First-principles data

We ran PBEsol on the Σ29 (423)[11-2] symmetric tilt grain boundary in CsCl-type RuAl (remark: not checked against measurements) and found that its work of separation (W$_{sep}$) is 4.36 J/m^2. When the Σ31 (7-32)[11-2] symmetric tilt grain boundary in fcc Rh is calculated with r²SCAN (remark: not checked against measurements), the work of separation (W$_{sep}$) is 4.11 J/m^2. We ran r²SCAN on the (3 3 10) symmetric tilt grain boundary with tilt axis [1-10] in C11b MoSi$_{2}$ (remark: not checked against measurements) and found that its work of separation (W$_{sep}$) is 3.31 J/m^2. When the Σ5 (210)[001] symmetric tilt grain boundary in CsCl-type NiAl is calculated with PBEsol (remark: not checked against measurements), the work of separation (W$_{sep}$) is 3.47 J/m^2. We ran r²SCAN on hcp Ti (10-14)[1-210] symmetric tilt grain boundary (remark: not checked against measurements; r2SCAN puts another bulk phase lower; the work of separation may be too high; may not be converged; may depend on the cell's size) and found that its work of separation (W$_{sep}$) is 3.54 J/m^2. When the Σ83 (992)[1-10] symmetric tilt grain boundary in bcc Ta is calculated with r²SCAN (remark: not checked against measurements; may depend on the cell's size), the work of separation (W$_{sep}$) is 4.28 J/m^2. We ran r²SCAN on the (121) twin boundary in C54 TiSi$_{2}$ (in the a<b<c setting) (remark: not checked against measurements) and found that its work of separation (W$_{sep}$) is 2.51 J/m^2. We ran PBEsol on the Σ59 (553)[1-10] symmetric tilt grain boundary in CsCl-type IrAl (remark: not checked against measurements) and found that its work of separation (W$_{sep}$) is 3.62 J/m^2. When the Σ13 (320)[001] symmetric tilt grain boundary in rock-salt ZrN is calculated with r²SCAN (remark: not checked against measurements), the work of separation (W$_{sep}$) is 2.34 J/m^2. When the Σ11 (113)[1-10] symmetric tilt grain boundary in diamond-cubic Ge is calculated with r²SCAN (remark: not checked against measurements), the work of separation (W$_{sep}$) is 2.06 J/m^2. When the Σ9 (111)/(-1-15)[1-10] asymmetric tilt grain boundary in rock-salt TiN is calculated with RPBE (remark: not checked against measurements; a lower structure may exist), the work of separation (W$_{sep}$) is 1.96 J/m^2. When the Σ5 (001) twist grain boundary in diamond-cubic C is calculated with PBEsol (remark: not checked against measurements), the work of separation (W$_{sep}$) is 8.17 J/m^2. When the Σ3 (110) twist grain boundary in rock-salt TaC is calculated with PBEsol (remark: not checked against measurements), the work of separation (W$_{sep}$) is 3.94 J/m^2. We ran r²SCAN on the Σ5 (430)/(100)[001] asymmetric tilt grain boundary in diamond-cubic Si (remark: not checked against measurements) and found that its work of separation (W$_{sep}$) is 2.83 J/m^2. When the Σ5 (001) twist grain boundary in L12 Al3Sc is calculated with r²SCAN (remark: not checked against measurements; the cut leaves faces that lie above the crystal's plain ones), the work of separation (W$_{sep}$) is 2.13 J/m^2. When the WC(41-53) twin GB (WC prototype) is calculated with PBEsol (remark: not checked against measurements), the work of separation (W$_{sep}$) is 4.82 J/m^2.